Calculated properties

Calculations on gas-phase abstraction from SiH3I by atomic hydrogen to form SiH3 and HI with r2SCAN-D4//ωB97X-D3(BJ) yield a reaction enthalpy at 298 K of 5.2 kJ/mol.
Calculations on an O atom (bonded to 1 Ga and 3 Zn; 2.89 Å from the defect) at interstitial H (charge -1; as H on metal; nearest metals Zn at 1.7 Å, Zn at 1.7 Å, Zn at 2.8 Å, Ga at 2.8 Å and Zn at 3.1 Å) in amorphous GaZnO_x (Ga/Zn = 1/2) with r²SCAN (remark: not checked against measurements; a learned potential made the glass; usually not the lowest form at this charge; without the cell's charged background, about 0.2 eV higher per unit of positive charge; with the core hole its sign may differ) yield an initial-state O 1s binding-energy shift (relative to its element's mean in the defect-free film) of -0.30 eV and an initial-state O 1s binding-energy shift (relative to the same atom without the defect) of -0.05 eV.
With r2SCAN+rVV10, we obtain for one triplet O2 molecule in amorphous Al2SiO5 (at one cell's bottleneck, in a ring of 4 Al, 2 Si and 6 O atoms, centred 1.77 Å from the nearest atom of the undisturbed glass, closest contact O to O 2.41 Å, at the transition state) (remark: a learned potential made the glass; the search can miss sites where the gas takes an electron or reacts) a Bader charge of the molecule of -0.09 e, a share of the free molecule's spin that stays on it of 0.96, a bond length in the molecule of 1.229 Å, a largest displacement of an atom of the glass of 0.71 Å and a strain energy of the glass of 0.86 eV.
With r2SCAN+rVV10, we obtain for Ruddlesden-Popper-type Ca4Zr3O10 (stress-free, space group P21/c, the ideal Ruddlesden-Popper cell's axes a ≤ b) (remark: this method missed its lab check; the Ruddlesden-Popper cell can't hold tilts that may lower it) a soft-mode frequency along a of 211 cm-1, a soft-mode frequency along b of 211 cm-1, a soft-mode frequency along c of 93 cm-1, a soft-mode share of the ionic permittivity along a of 0.11, a soft-mode share of the ionic permittivity along b of 0.11 and a soft-mode share of the ionic permittivity along c of 0.10.
With RPBE//rev-vdW-DF2, we obtain for CO adsorbed on Si-terminated tetragonal MoSi2(112) precovered with 15.7 Si per nm² (1.65 nm² cell) (remark: the same calculation in rev-vdW-DF2 missed its lab check on clean surfaces; the surface itself rearranges; the layer rearranges into a lower form than its reference; the search may have missed a lower arrangement of the layer; the layer is metastable) an adsorption energy (negative if bound) of -0.64 eV.
Calculations on Cu replacing Al (Cu_Al) in cubic AlMo3 (Pm-3n) with RPBE (remark: not checked against measurements) yield a formation energy relative to that of Cu's most stable site (extreme Mo-rich limit, where a native defect costs no energy) of 0.00 eV, a formation energy relative to that of Cu's most stable site (extreme Al-rich limit, where a native defect costs no energy) of 0.47 eV and a formation energy relative to that of Cu's most stable site (chemical potentials midway between their two extremes) of 0.00 eV.
Calculations on cubic TlLi (Pm-3m) (r2SCAN structure) with HSE06 + Boltzmann transport with a constant mean free path (remark: not checked against measurements) yield a transverse orbital magnetoresistance Δρ/ρ (averaged over three axes, with field times mean free path at 100 T nm) of 0.95 %, a transverse orbital magnetoresistance Δρ/ρ (averaged over three axes, with field times mean free path at 1000 T nm) of 28 %, a longitudinal orbital magnetoresistance Δρ/ρ (averaged over three axes, with field times mean free path at 100 T nm) of 0.56 % and a longitudinal orbital magnetoresistance Δρ/ρ (averaged over three axes, with field times mean free path at 1000 T nm) of 16 %.
With PBEsol ΔSCF on r2SCAN+rVV10 geometries, we obtain for a surface Hf atom (bonded to 5 O and N, and to Br of the adsorbate; 1.2 Å below the adsorbate-free surface's top heavy atom) beside reacted HBr (split into Br (on Hf) and H (on O)) on aminated monoclinic HfO2(001) with 3.8 × 10¹⁴ cm⁻² bridging NH2 and 3.8 × 10¹⁴ cm⁻² bridging OH (coverage 0.95 per nm²) (remark: its lab check passed, but had no case like this; the surface is metastable, as it has a lower form; other products may be lower; less sure for a transition metal in a compound) a core-level Hf 4f7/2 binding-energy shift (relative to the substrate's own line) of -0.19 eV.
Calculations on Sc-doped polar orthorhombic ZrO2 (Pca2₁) with Sc on 6.25% of cation sites and charge-compensating vacancies on 1.56% of O sites ((001) film at +1% biaxial strain, one quasi-random Zr30Sc2O63 cell, uniform polarization reversal with the polar and spacer layers swapping roles) with r²SCAN (remark: not checked against measurements) yield an energy of the reversed state relative to the start, with the dopants left in place of 9.3 meV per formula unit and a spontaneous polarization (half the charge switched along c) of 43.5 μC/cm².
With r²SCAN, we obtain for Al at the coincidence boundary between Cu (111) and Ti (0001) (one solute atom per 0.66 nm², matched at 4:3 surface cells, rotated by 30°, Ti strained by -0.6% and -0.6%) (remark: this method missed its lab check; an idealized interface, with no sites tried inside the Ti; the conductor would break within itself first) a Rice-Wang change in the work of separation per solute atom (negative if embrittling) (solute on the Cu fracture surface) of -0.16 eV and a change in the work of separation per area (solute on the Cu fracture surface) of -0.04 J/m².
With transition-state theory on rev-vdW-DF2//r2SCAN+rVV10, we obtain for ZrCl4 adsorbed on a full inhibitor layer of butanethiol (bound by BuSH → C4H9* + S* + ½ H2; 2.7 per nm²), less one molecule per cell, on bare W(110) (1.48 nm² cell) (remark: not checked against measurements; with estimated vibrations) a Arrhenius activation energy of molecular desorption (250 °C) of 2.21 eV, a log10 of the rate constant of molecular desorption in s⁻¹ (150 °C) of -8.6, a log10 of the rate constant of molecular desorption in s⁻¹ (250 °C) of -3.6 and a log10 of the rate constant of molecular desorption in s⁻¹ (350 °C) of -0.2.
Calculations on NiSi thermal ALD with alternating Ni(CH2CHCH2)2 and SiH3Cl pulses, Ni(CH2CHCH2)2 first, on NiSi(111) with mixed Ni–Si termination (doses: 10 Pa for 2 s then 100 Pa for 10 s, with 5 s purges) with a mean-field microkinetic model on RPBE//rev-vdW-DF2 (worse than guessing on published processes) (remark: this model missed its lab check; growth from the precursor alone may be false; the model has no sink for the precursor's carbon, so any that stays limits growth; no growth of NiSi, with solid C favoured; that may be false, as this functional puts deposition too far uphill; not yet steady) yield a net Ni growth per cycle (300 °C) of 0.015 atoms/nm² and a net Si growth per cycle (300 °C) of 0.00 atoms/nm².